optB88-vdW//r2SCAN+rVV10 run on bare TiSi2(001) in the C54 phase, reaction Mo(cht)(CO)3 → Mo(cht)(CO)2* + CO* (Mo(cht)(CO)3 = tricarbonyl(cycloheptatriene)molybdenum), 1.57 nm² supercell (remark: not checked against measurements; other bonds change too; the slab has a lower form) finished: reaction energy before product desorption, relative to the separated reactants = -3.06 eV
r2SCAN+rVV10//rev-vdW-DF2 run on CH3N* → CH2N* + H* on Al/Rh-terminated RhAl(110) (remark: not checked against measurements) finished: ΔE of reaction with adsorbates at infinite separation = -0.07 eV
HSE06-D3(BJ)//r2SCAN+rVV10 with a ωB97M-V cluster correction run on Si(100)-(2×1) with one Si–OH and one Si–H per dimer and all Si–OH sites along the same edge of the row, reaction O-H* + MoO2Cl2 → O-MoO2Cl* + HCl, 1.18 nm² supercell (remark: not checked against measurements) finished: reaction energy before product desorption, relative to the separated reactants = -0.57 eV, reaction energy between isolated reactants and isolated products = -0.41 eV, E_des of the gaseous product = 0.16 eV
optB88-vdW//r2SCAN+rVV10 run on amorphous Al2O3 with 7.2 OH/nm², reaction PCl3 → PCl2* + Cl*, 1.11 nm² supercell (remark: not checked against measurements; one patch of a glass that a learned potential made; other bonds change too; the slab has a lower form) finished: reaction energy from the separated reactants to the adsorbed products, with the surface annealed = -1.01 eV
r2SCAN+rVV10 run on clean W(110), reaction triazole → C2H3N3* (with its ring open; triazole = 1,2,4-triazole), 1.13 nm² supercell (remark: not checked against measurements) finished: reaction energy from the separated reactants to the adsorbed products, with the surface annealed = -5.13 eV
optB88-vdW//r2SCAN+rVV10 run on amorphous HfO2 with 6.7 OH per nm², reaction O-H* + HfI4 → O-HfI3* + HI at a full inhibitor layer of butylphosphonic acid (bound by BuPO3H2 + OH* → PC4H10O3* + H2O; 3.3 per nm²), less one molecule per cell,, 1.19 nm² cell (remark: not checked against measurements; one patch of a glass that a learned potential made) finished: reaction energy between isolated reactants and isolated products = -0.41 eV
r2SCAN+rVV10//rev-vdW-DF2 run on reaction Ti(N(CH3)2)2(C2H5)Cl* → Ti(N(CH3)2)2(C2H4)Cl* + H* on Al-terminated γ-TiAl(110) (remark: this method puts whole depositions too far uphill; the slab's lower magnetic state isn't used) finished: ΔE of reaction with adsorbates at infinite separation = 0.14 eV
optB88-vdW//rev-vdW-DF2 run on reaction Zn(hfac)* → Zn* + hfac* on Ir(111), hfac: hexafluoroacetylacetonate (remark: this method puts whole depositions too far uphill) finished: ΔE of reaction with adsorbates at infinite separation = 0.41 eV
optB88-vdW//rev-vdW-DF2 run on elementary step SiH3SiH(ad) → SiH3(ad) + SiH(ad) on TiSi(210) terminated by Si atoms (axis order b < c < a) (remark: not checked against measurements) finished: ΔE of reaction with adsorbates at infinite separation = 0.15 eV
RPBE//rev-vdW-DF2 run on reaction RuCp2* + O* → Ru(Cp)* + cyclo[CH(O)CHCHCHCH]* on Ru(10-11) (remark: this method puts whole depositions too far uphill) finished: ΔE of reaction with adsorbates at infinite separation = -1.19 eV
r2SCAN+rVV10 run on otherwise clean Si(001)-2×1, with one Ge atom in the nearest like top site that isn't bonded to the site, reaction H* + H* → H2(g) (recombinative desorption) at neighbouring atoms of two dimers in one row (Si-H and Si-H), 2.36 nm² cell (remark: not checked against measurements; a bare dimer is flat rather than buckled in some state) finished: reaction energy ΔE_r to the isolated products = 1.95 eV, surface reaction energy excluding product desorption = 2.12 eV
optB88-vdW//r2SCAN+rVV10 run on amorphous Ta2O5 with 4.7 OH/nm², reaction O-H* + Ru(tmm)(CO)3 → O-Ru(CO)3(tmm·H)* (Ru(tmm)(CO)3 = tricarbonyl(trimethylenemethane)ruthenium) at a full inhibitor layer of butanethiol (bound by BuSH + OH* → C4H9S* + H2O; 3.1 per nm²), less one molecule per cell,, 1.27 nm² supercell (remark: not checked against measurements; one patch of a glass that a learned potential made; the slab has a lower form) finished: reaction energy before product desorption, relative to the separated reactants = -1.20 eV
optB88-vdW//r2SCAN+rVV10 run on clean Co(0001), reaction C4H9S* + H2O → BuSH + OH* at a full inhibitor layer of butanethiol (bound by BuSH → C4H9S* + ½ H2; 6.1 per nm²), 1.47 nm² supercell (remark: r2SCAN+rVV10 missed its lab check on layers' densities and losses) finished: reaction energy before product desorption, relative to the separated reactants = 1.26 eV, reaction energy between isolated reactants and isolated products = 2.31 eV, E_des of the gaseous product = 1.05 eV
rev-vdW-DF2 run on the reaction CH3CCHC(CH)O* + O* → CH3CCHC(C)O* + OH* on Mo(321) (remark: not checked against measurements) finished: ΔE of reaction with adsorbates at infinite separation = 0.16 eV
r2SCAN+rVV10//rev-vdW-DF2 run on splitting of surface-bound Mo(NH2)(PF3) into surface-bound Mo(NH)(PF3) and one hydrogen adatom on the (001) face of beta-Mo2N terminated by molybdenum and nitrogen (remark: this method puts whole depositions too far uphill) finished: ΔE of reaction with adsorbates at infinite separation = -0.13 eV
optB88-vdW//r2SCAN+rVV10 run on Cu2O(100) surface bearing 5.6 bridging OH groups per nm², representing the native oxide of copper, reaction O-H* + Hf(MeCp)2Me(OMe) → O-Hf(MeCp)2(OMe)* + CH4 (Hf(MeCp)2Me(OMe) = methoxo(methyl)bis(methylcyclopentadienyl)hafnium), 1.43 nm² supercell (remark: not checked against measurements) finished: reaction energy before product desorption, relative to the separated reactants = -2.62 eV, reaction energy between isolated reactants and isolated products = -2.35 eV, E_des of the gaseous product = 0.27 eV
HSE06-D3(BJ)//r2SCAN+rVV10 run on amorphous SiO2 with 4.1 OH/nm², reaction [C7H18NO2Si]* + Ru(tmm)(CO)3 → [C7H18NO2Si]Ru(tmm)(CO)2* + CO (Ru(tmm)(CO)3 = tricarbonyl(trimethylenemethane)ruthenium) at a full inhibitor layer of (3-aminopropyl)triethoxysilane (bound by APTES + H* → SiC7H18NO2* + C2H6O; 1.4 per nm²), 1.45 nm² supercell (remark: not checked against measurements; one patch of a glass that a learned potential made; other bonds change too; the slab has a lower form) finished: reaction energy before product desorption, relative to the separated reactants = 0.22 eV, reaction energy between isolated reactants and isolated products = 0.23 eV
optB88-vdW//r2SCAN+rVV10 run on amorphous Si3N4 with surface densities of 4.3 NH2 and 4.3 NH per nm², reaction hexyne → C6H10* (in which the surface's Si-N bond parts; hexyne = 3-hexyne), 1.16 nm² supercell (remark: not checked against measurements; its edge-sharing tetrahedra may be unusually reactive; one patch of a glass that a learned potential made; the reference surface relaxed to a lower form; the slab has a lower form; the surface rearranged as it relaxed) finished: reaction energy from the separated reactants to the adsorbed products, with the surface annealed = -1.80 eV
r2SCAN+rVV10//rev-vdW-DF2 run on reaction SiH4* → SiH3* + H* on Ni-terminated δ-Ni2Si(100) (axes b < a < c) precovered with 1.9 (EtCp) per nm², surface cell area 1.57 nm² (remark: not checked against measurements; it may split as it lands) finished: ΔE of reaction with adsorbates at infinite separation = 0.02 eV
optB88-vdW//rev-vdW-DF2 run on H atom transfer from adsorbed AlH3Cl to the Al-terminated Al3Ti(110) surface, leaving AlH2Cl* (remark: this method puts whole depositions too far uphill) finished: ΔE of reaction with adsorbates at infinite separation = -0.10 eV
r2SCAN+rVV10//rev-vdW-DF2 run on the reaction Zr(Cp)* → Zr* + (Cp)* on Si-terminated ZrSi2(021) (axes c < a < b) (remark: this method puts whole depositions too far uphill) finished: ΔE of reaction with adsorbates at infinite separation = 1.95 eV
HSE06-D3(BJ)//r2SCAN+rVV10 run on AlN(0001), with NH2 on three in four of the top Al atoms and NH3 on the rest, carrying the product of N-H* + MoO2Cl2 → N-MoO2Cl* + HCl, reaction MoO2Cl* + H2 → MoHO2* + HCl, 1.00 nm² cell (remark: not checked against measurements; the adsorbed by-product has given its proton to another atom; the polar slab has an unscreened field; the precursor's own reaction is doubtful; the reference surface relaxed to a lower form) finished: reaction energy before product desorption, relative to the separated reactants = 1.04 eV, E_des of the gaseous product = 0.66 eV
r2SCAN+rVV10//rev-vdW-DF2 run on Ni(CO)3* → Ni(CO)2* + CO* on Si-terminated NiSi2(111) (remark: this method puts whole depositions too far uphill) finished: ΔE of reaction with adsorbates at infinite separation = 0.37 eV
RPBE//rev-vdW-DF2 run on loss of one H atom from adsorbed SiH3F to the surface, forming SiH2F* and H*, on Si-terminated WSi2(112) in the tetragonal phase (remark: not checked against measurements) finished: ΔE of reaction with adsorbates at infinite separation = -1.15 eV
optB88-vdW//rev-vdW-DF2 run on ring opening of adsorbed cyclo[CCCH2CHCCCHCH2] to CCHCH2CCCH2CHC* on Rh(211) (remark: not checked against measurements) finished: ΔE of reaction with adsorbates at infinite separation = -0.29 eV
optB88-vdW//rev-vdW-DF2 run on H* + TaH(CH3)3Cl* → H2* + Ta(CH3)3Cl* on Al-terminated Al3Ta(110) (remark: this method puts whole depositions too far uphill) finished: ΔE of reaction with adsorbates at infinite separation = 0.04 eV
r2SCAN+rVV10//rev-vdW-DF2 run on IrH(PF3)4(a) → IrH(PF3)3(a) + PF3(a), IrAl(110), Al/Ir termination (remark: this method puts whole depositions too far uphill) finished: ΔE of reaction with adsorbates at infinite separation = -3.79 eV
rev-vdW-DF2//r2SCAN+rVV10 run on clean TiN(100), reaction [C5H7O2]* + Mo(PhEt)2 → [C5H7O2]Mo(PhEt)* + PhEt (Mo(PhEt)2 = bis(ethylbenzene)molybdenum) at a full inhibitor layer of acetylacetone (enol) (bound by Hacac → C5H7O2* + ½ H2; 3.4 per nm²), 1.78 nm² supercell (remark: not checked against measurements; the separated products may be too high) finished: reaction energy between isolated reactants and isolated products = 1.60 eV
ωB97M-V//r2SCAN+rVV10 run on hydroxylated monoclinic ZrO2 (-111) surface with a bridging OH density of 4.5 nm⁻², reaction O-H* + Ru(EtCp)2 → O-Ru(EtCp)* + EtCpH (Ru(EtCp)2 = bis(ethylcyclopentadienyl)ruthenium) at a full inhibitor layer of aniline (bound by aniline + OH* → C6H6N* + H2O; 2.3 per nm²), less one molecule per cell,, 1.33 nm² supercell (remark: not checked against measurements; the separated products may be too high) finished: reaction energy between isolated reactants and isolated products = 1.63 eV
RPBE//r2SCAN+rVV10 run on otherwise H-covered 4H-SiC(11-20), reaction SiCl2(g) → SiCl2* (addition to dangling bonds; one Si atom bonds to the bare site) at a bare Si atom, a neighbouring C bears H, 1.07 nm² cell (remark: not checked against measurements) finished: overall reaction energy, from the separated reactants to the product = -0.94 eV
RPBE//rev-vdW-DF2 run on CHNH2* → NH2* + CH* on Si-terminated Mo3Si(110) (remark: not checked against measurements) finished: ΔE of reaction with adsorbates at infinite separation = -0.36 eV
HSE06-D3(BJ)//r2SCAN+rVV10 run on ZnO(10-10) (wurtzite, P6_3mc, bare surface), etch step *OH + *OH → *O + H2O(g) (H2O forming from OH and a neighbouring OH; once the site has reacted with 2 HCl), 1.34 nm² surface cell (remark: not checked against measurements; other bonds change too; the initial surface may have a lower form) finished: ΔE to separated products, best site found = 1.94 eV